Within r²SCAN+rVV10, the reaction HfCl4 → HfCl3* + Cl* (dissociative adsorption) on pristine amorphous HfO2 (1.19 nm² cell) (remark: one patch of a glass that a learned potential made; so low a frequency is only rough) is found to have a lower bound on the imaginary frequency of the transition state of 61 cm⁻¹.
AlH(CH3)2(ads) → AlH(CH3)(ads) + CH3(ads) on RuAl(100) (Al termination, Ru precoverage 22.3 nm⁻²) (1.07 nm² cell) was studied in harmonic transition-state theory on rev-vdW-DF2 (remark: this method missed its lab check on clean surfaces' barriers; the barrier may be far too high, as the path may not begin at the reactant's lowest pose; the program warned about an electronic state; the layer is metastable; may be too fast, as any rise to the separated fragments isn't counted; further bonds break past the saddle), where its log10 of the reaction probability per incident gas molecule at 300 °C equals 0.0.
Within r²SCAN+rVV10, a gain peak (mostly the antisymmetric deformation of CH3 bonded to O) in the infrared difference spectrum (after less before, reacting groups only, field normal to the surface, 20 cm-1 line width) of the step O-H* + Hf(OMe)4 → O-Hf(OMe)3* + MeOH on surface-hydroxylated α-Al2O3(0001) with bridge-bonded OH at an areal density of 15.3 nm⁻² (1.4 nm² cell) (remark: not checked against measurements; the product may have lower forms) is found to have an IR intensity gain per cell, expressed as a single line of equal peak height of 5.2 km/mol.
Within r²SCAN-D4/SMD//B3LYP-D4, the cleavage of the Si–N bond in the silicon nitride model cluster Si(OH)3-NHSiH3 by aqueous OH⁻ in the presence of N(CH3)4⁺ (3 further explicit waters, etchant at 1 mol/L, its parts already together, associative path) (remark: this method missed its lab check; ωB97M-V's Si-N barriers are far below those from measured etch rates) is found to have an activation free energy at 25 °C (largest rise from the reactants or any earlier minimum) of 55.5 kJ mol⁻¹ and a log₁₀(k_TST/s⁻¹) per bond (25 °C, [preassociated etchant] = 1 M) of 3.1.
Within r²SCAN+rVV10//rev-vdW-DF2, the elementary step cyclo[CCH(O)CH2CH2CCHCH2CH2]* + O* -> cyclo[CCH(O)CH2CH2CCHCH2CH]* + OH* on the Rh(111) surface (remark: not checked against measurements; the slab's lower magnetic state isn't used) is found to have an energy change of the surface reaction, each species adsorbed on its own of -0.15 eV.
the surface step BH2OC(CH3)(CHC(CH3)(O))* → BHOC(CH3)(CHC(CH3)(O))* + H* on the Ru(10-11) surface was studied in harmonic transition-state theory on rev-vdW-DF2 (remark: this method missed its lab check on barriers; further bonds break past the saddle), where its log10 of the forward rate coefficient in s⁻¹ at 200 °C equals 13.0, its log10 of the forward rate coefficient in s⁻¹ at 300 °C equals 13.1, its log10 of the forward rate coefficient in s⁻¹ at 400 °C equals 13.1, its log10 of the site-normalized backward rate constant in s⁻¹ at unit coverages, 300 °C equals 9.6 and its log10 of the reaction probability per incident gas molecule at 300 °C equals 0.0.
Within harmonic transition-state theory on rev-vdW-DF2, the reaction ZrCl4* + SiH3* → ZrCl3* + SiH3Cl* on Si-terminated ZrSi2(021) (axes c < a < b) (remark: this method missed its lab check on barriers; the saddle has no imaginary mode on a rigid slab) is found to have a common logarithm of the rate constant of the forward reaction in s⁻¹ per site, at 200 °C and unit coverages of 1.7, a common logarithm of the rate constant of the forward reaction in s⁻¹ per site, at 300 °C and unit coverages of 3.5, a common logarithm of the rate constant of the forward reaction in s⁻¹ per site, at 400 °C and unit coverages of 4.7 and a log10 of the site-normalized backward rate constant in s⁻¹ at unit coverages, 300 °C of 10.1.
the reaction Al(MeCp)I2* → AlI2* + (MeCp)* on Al/Sc-terminated Al3Sc(111) was studied in rev-vdW-DF2 (remark: this method puts whole depositions too far uphill), where its energy change of the surface reaction, each species adsorbed on its own equals -0.37 eV.
The reaction Si2H6(g) → Si2H5* + H* (dissociative adsorption) at the two atoms of one dimer (bare Ge and bare Ge) on otherwise H-passivated Ge(001)-2×1 surface (2.56 nm² cell) was studied in rev-vdW-DF2//r²SCAN+rVV10 (remark: not checked against measurements), where its E_ads of the unreacted molecule (negative = bound) equals -0.44 eV and its E(product) − E(separated reactants) equals -1.40 eV.
Within LAK on r²SCAN geometries, an In atom (bonded to 6 O; to 5 O without the defect; 3.42 Å from the defect) at an O vacancy holding one H (charge +1; as H on metal; the missing O was bonded to 4 In; nearest metals In at 1.8 Å, In at 2.6 Å, In at 2.6 Å, In at 3.6 Å and In at 3.6 Å) in amorphous In2O3 (a-In2O3) (remark: such values missed their lab check, which had only other elements; a learned potential made the glass; includes a lasting rearrangement of the glass) is found to have a C_Q(¹¹⁵In) of 343 MHz.
initially pristine wurtzite-phase ZnO (10-10), with 6.0 O per nm² replaced by S (1.34 nm² cell) was studied in r²SCAN+rVV10 (remark: from a provisional projection), where its pre-modification mean ICOHP of the back bonds to O that survive, at surface Zn that becomes bonded to 1 added S equals -2.06 eV and its post-modification mean ICOHP of surviving back bonds to O at surface Zn bonded to 1 added S equals -1.94 eV.
N_O in free-standing monolayer BiOCl was studied in dielectric-dependent range-separated hybrid r²SCAN (remark: such values missed their lab check), where its (+2/-1) transition level above the valence band equals 1.58 eV, its (+2/-1) transition level below the conduction band equals 3.36 eV and its ε(+2/-1) − E_vac equals -7.23 eV.
The initial uptake of MoOCl4 with no inhibitor on TiN(111), with a full layer of O in the places of the next N, and H on one O in three versus amorphous SiO2 with 4.1 OH per nm² (precursor at 10 Pa) was studied in transition-state theory on rev-vdW-DF2//r²SCAN+rVV10 (no better than guessing on published processes) (remark: this method missed its lab check on sticking probabilities; first steps on ideal surfaces, not a film's selectivity; one patch of a glass that a learned potential made; the slab has a lower form; this approach missed its lab check on selectivity), where its log10 of the uptake rate on oxidised TiN over that on SiO2 at 250 °C equals 2.3, its log10 of the uptake rate on oxidised TiN over that on SiO2 at 400 °C equals 2.9 and its log10 of the uptake rate on oxidised TiN over that on SiO2 at 550 °C equals 3.2.
a triply O-backbonded Si dangling bond near the interface of nitrogen-incorporated SiO2 on Si(001) (5.8 Å into the amorphous SiO2 from interface 1, total charge 0, reaction: Si• + H2 → Si-H + H) was studied in RPBE + transition-state theory with a kT/h prefactor (remark: one path at one site in one model; the same calculation in HSE06 missed its lab check), where its log10 of the ZPE-corrected forward rate constant in s⁻¹ at 125 °C equals 9.6 and its log10 of the ZPE-corrected forward rate constant in s⁻¹ at 400 °C equals 11.2.
Within ωB97M-V//r²SCAN+rVV10, the reaction O-H* + SiH3(NSi2H6) → O-SiH2(NSi2H6)* + H2 on methylated amorphous SiO2 as a model for SiOCH, with 2.8 Si–CH3 nm⁻² and 1.4 OH nm⁻² (1.45 nm² cell) (remark: r2SCAN+rVV10 missed its lab check on barriers; one patch of a glass that a learned potential made; the slab may have a lower form) is found to have an activation energy from the adsorbed state of 1.58 eV and an apparent barrier (transition state vs. separated reactants) of 0.95 eV.
Within optB88-vdW//r²SCAN+rVV10, bis(diethylamino)silane adsorbed on a full inhibitor layer of butanethiol (bound by BuSH → C4H9* + S* + ½ H2; 2.7 per nm²), less one molecule per cell, on bare tungsten(110) (1.48 nm² cell) (remark: not checked against measurements) is found to have a molecular adsorption energy, E(surface + molecule) − E(surface) − E(molecule) of -2.70 eV.
Within r2SCAN, a Ga atom (with a share of the trapped electrons; neighbours O at 1.88, 1.93 and 1.97 Å; nearest metal Ga at 3.12 Å; 1.76 Å from the defect) at an O vacancy (charge 0; the missing O was bonded to 1 In and 3 Ga; nearest metals Ga at 1.8 Å, Ga at 2.3 Å, Ga at 2.3 Å, In at 2.4 Å and Ga at 3.6 Å) in amorphous InGaZnO4 (a-InGaZnO4) (remark: such values missed their lab check; a learned potential made the glass; it may ionize in a larger cell) is found to have a gallium-71 quadrupolar coupling C_Q of 10.7 MHz and a quadrupolar asymmetry parameter ηQ of 0.41.
Within optB88-vdW//r²SCAN+rVV10, the reaction MoCl5 → MoCl4* + Cl* at a full inhibitor layer of 1-hexyne (bound by BuCCH → C6H9* + ½ H2; 5.6 per nm²), less one molecule per cell, on TiN(100) (clean surface) (1.78 nm² cell) (remark: not checked against measurements; other bonds change too; the inhibitors move aside, over an unknown barrier) is found to have a ΔE_rxn (separated reactants → adsorbed products) of -3.73 eV.
the gas-phase reaction SiH2(NMe2)2 + HF → SiHF(NMe2)2 + H2 was studied in PBE0-D3(BJ), where its 298 K reaction enthalpy equals -141.1 kJ mol⁻¹ and its molar reaction entropy Δ_rS_m at 298 K and 1 bar equals -22 J/(mol K).
Within r2SCAN, aluminum diffusion by exchange with a vacancy in cubic NbC (Fm-3m, #225) (on C's site, paired with a vacancy of C) (remark: not checked against measurements) is found to have a binding energy of the solute–vacancy pair (positive values mean binding) of -0.08 eV.
Within B3LYP-D4/C-PCM, the aqueous cleavage of the Si-C bond of Si(OH)3-CH2SiH3 (a cluster model of SiC or SiCO) by water (3 further explicit waters, in pure water, associative path) (remark: this method missed its lab check) is found to have a free energy difference at 25 °C between the two points that fix the ωB97M-V barrier (upper minus lower) of 194.8 kJ mol⁻¹.
Within transition-state theory on r²SCAN+rVV10, the reaction [C4H7O]* + Mo(CO)6 → [C4H7O]Mo(CO)5* + CO at a full inhibitor layer of butanal (bound by butanal → C4H7O* + ½ H2; 5.9 per nm²), less one molecule per cell, on bare Mo(110) (1.54 nm² cell, gas at 10 Pa) (remark: not checked against measurements; a higher saddle may lie on the way; an unconfirmed saddle; the separated products may be too high; with estimated vibrations) is found to have a log10(r_net / s⁻¹) per site at 150 °C, competing reactions neglected of -30.6, a log10(r_net / s⁻¹) per site at 250 °C, competing reactions neglected of -25.4 and a log10(r_net / s⁻¹) per site at 350 °C, competing reactions neglected of -21.9.
SiBrI3(ads) → SiBrI2(ads) + I(ads) on Si-terminated C54-phase TiSi2(111) was studied in r²SCAN+rVV10//rev-vdW-DF2 (remark: the same calculation in rev-vdW-DF2 missed its lab check), where its forward activation barrier from the adsorbed reactant equals 0.22 eV and its transition-state energy relative to the gas-phase reactant equals -0.48 eV.
The O atom (of those within 4 Å) whose 1s level changes most at an O vacancy (charge 0) in amorphous mixed oxide of indium, gallium and zinc in the atomic proportions 1:3:2 was studied in r²SCAN with half a core hole (remark: such values missed their lab check; a learned potential made the glass), where its mean O K-edge absorption onset over 16 sites (cross-section threshold 0.25 Mb, 1 eV broadening, calibrated to the measured ZnO peak) equals 532.28 eV, its min E_onset of the O K edge (16 sites, σ_abs = 0.25 Mb, broadening 1 eV, aligned to exp. ZnO peak) equals 531.37 eV, its upper end of the range of oxygen K-edge onsets across 16 sites (defined at 0.25 Mb, 1 eV spectral broadening, energy axis calibrated with the measured ZnO peak) equals 533.04 eV, its site-to-site variation in the oxygen K-edge onset (1σ, 16 sites) equals 0.49 eV, its O K-edge absorption onset averaged over the 4 sites bonded to 2 Ga and 1 Zn (0.25 Mb threshold, 1 eV broadening, calibrated to the measured ZnO peak) equals 532.78 eV and its O K-edge absorption onset averaged over the 3 sites bonded to 1 Ga and 3 Zn (0.25 Mb threshold, 1 eV broadening, calibrated to the measured ZnO peak) equals 532.03 eV.
gaseous TaO(OMe)2 (name: dimethoxooxotantalum) was studied in PBE0-D3(BJ)//ωB97X-D3(BJ) (remark: not checked against measurements), where its vertical ionization energy equals 7.76 eV, its AIE equals 7.22 eV, its vertical EA equals 0.80 eV, its adiabatic electron affinity equals 0.90 eV and its anion VDE equals 1.03 eV.
Within r²SCAN+rVV10, Hf0.5Zr0.5O2 (polar orthorhombic, No. 29) doped with Nb on 6.25% of cation sites and N on 3.12% of anion sites (stress-free, one quasi-random Hf15Zr15Nb2O62N2 cell, uniform polarization reversal with oxygen crossing the cation planes, through Pbcm) (remark: not checked against measurements) is found to have a ΔEsw (switching barrier) of 145.1 meV per formula unit, a ΔE(reversed − initial), same dopant site occupancy of 8.6 meV per formula unit and a ½ΔP on switching, c-axis component of 67.0 μC/cm².
Within CCSD(T)//ωB97X-D3(BJ), the gas-phase dissociative ionization e⁻ + Ir(CO)2(NO) → Ir(CO)(NO) + CO⁺ + 2 e⁻ (remark: not checked against measurements; some of this molecule's thresholds have a large triples correction) is found to have a thermodynamic threshold (T = 0 K) of 15.42 eV.
Randomly placed W vacancies in W2N (I41/amd) (12.0 per 100 lattice sites, or 18% of the W sites) was studied in PBEsol, where its volumetric mass density equals 15.3 g/cm3 and its volume change relative to the perfect crystal with the same number of lattice sites (uncertainty at least 0.5 percentage points) equals -3.8 %.
the IrF4⁺ + F + 2e⁻ channel in electron ionization of gaseous IrF5 was studied in r²SCAN-D4//ωB97X-D3(BJ) (remark: not checked against measurements; a ground state's spin is unsure), where its thermodynamic threshold (T = 0 K) equals 13.79 eV.
the reaction Ni(CH2CHCH2)(Cp)* → Ni(CH2CHCH2)* + (Cp)* on Al/Ni-terminated NiAl(110) precovered with 2.1 CH2CHCH2 per nm² (0.94 nm² cell) was studied in rev-vdW-DF2 (remark: a lower path may have been missed; DFT didn't follow the whole path), where its Ni–C distance in the transition state, breaking bond equals 3.39 Å, its imaginary frequency of the transition state (magnitude, rigid slab) equals 25 cm⁻¹, its net atomic Bader charges summed over the adsorbate in the transition state equals -1.01 e and its ZPE correction to Ea,fwd equals -0.11 eV.
Within scalar-relativistic PBE0, an isolated pair of neutral Ti and In atoms (lowest electronic state found, relative to the separate atoms) (remark: not checked against measurements) is found to have a pair interaction energy at an interatomic distance of 2 Å of 2.096 eV, a pair interaction energy at an interatomic distance of 2.2 Å of 0.074 eV and a pair interaction energy at an interatomic distance of 2.4 Å of -0.802 eV.
Within r2SCAN, an O atom (bonded to 2 Ga and 1 Zn at 1.85 to 2.03 Å) in a-GaZnO (Ga:Zn = 1:1) (defect-free, quenched sample 1) (remark: such values missed their lab check; a learned potential made the glass) is found to have a ¹⁷O quadrupolar coupling constant C_Q of 6.65 MHz and a quadrupolar asymmetry parameter ηQ of 0.37.